Calculated properties

Formula, Method, Calculated energy gap [eV], measured
trigonal BaSi₂, HSE03, 0.0, "BaSi2 (orthorhombic): band gap 1.3 eV (polycrystal, resistivity vs temperature)"